When a neutral P vacancy in In4Al2P3As3 [R3] (24-atom cell) is calculated with HSE06, the calculated maximum gap around the Fermi energy is 0.213 eV and the calculated highest occupied to lowest unoccupied eigenvalue gap is 0.000 eV. When a (110) slab of chalcopyrite ZnSnN2 [I-42d] (6.7 Å film) is calculated with r²SCAN, the electron affinity (EA) is 4.75 eV. We ran vdW-DF3-opt2 on a 2D slab of CuBiSeTe and found that its electron affinity (EA) is 4.88 eV. We ran vdW-DF-cx on Zn substituting for Mg in Sr2Mg2SiGe [P4mm] (1 in 8) (remark: doubtful: it includes the strain energy of another functional's geometry) and found that its ΔE_sub is 0.30 eV. When Sr2MgPd3Ge4 [P-4m2] is calculated with BEEF-vdW, the electronic density of states near the Fermi level (within about 0.4 eV) is 0.486 states/eV per atom. We ran HLE17 on Ge substituting for Al in Co2FeAl [Fm-3m] (1 in 8) and found that its net spin magnetization integrated over the cell is 41 μ_B and its maximum atom-resolved spin moment is 2.914 μ_B. We ran HISS on the (100) surface of Be2Zn3SSe4 [I-4m2] (3.8 Å film) and found that its calculated band gap is 3.94 eV. When the Se_N defect (next to 2 Hf, 2 Nb and 2 Ti) in HfTi2NbN4 [Cmmm] (1 in 16) is calculated with r2SCAN+SOC (remark: doubtful: it includes the strain energy of another functional's geometry), the ΔE_sub is 4.64 eV. We ran r²SCAN on a (100) slab of Ti3TaW4 [Cmm2] (4.7 Å film) and found that its workfunction is 3.65 eV. We ran HISS on a (110) slab of Ta2Ru3IrAl2 [P4mm] (6.5 Å film) (remark: doubtful: it includes the strain energy of another functional's geometry) and found that its specific surface energy is 2.55 J m-2. When a neutral Ag-on-Au antisite (site 7 of 7) in Au13Ag3 [Amm2] (32-atom cell) is calculated with MS0, the electronic density of states near the Fermi level (within about 0.4 eV) is 0.287 states/eV per atom. When CaMgSi [P4/nmm] is calculated with LDA, the electronic density of states near the Fermi level (within about 0.4 eV) is 0.181 states/eV per atom. We ran HSE06 on the Cu_i^{0} defect in SnGe4O9 [C2] (28-atom cell, from the pure elements) (remark: doubtful: it includes the strain energy of another functional's geometry) and found that its E_f is 1.89 eV. We ran PBEsol+D3(BJ) on the H_i^{0} defect in ordered Ga0.875Al0.125P [Pm] (32-atom cell) (remark: doubtful: the moment doesn't fit the electron count, so bands are partly filled on this k-mesh) and found that its net spin magnetization integrated over the cell is 0.853 μ_B and its maximum atom-resolved spin moment is 0.095 μ_B. When Sb substituting for Ge (8-fold site) in Pd25Ge9 [P-3] (1 in 9) is calculated with HSE06, the ΔE_sub is 0.09 eV. When the V_O^{0} defect in KAs4O6Br [P6/mmm] (36-atom cell, from the pure elements) is calculated with r²SCAN, the E_f is 3.64 eV.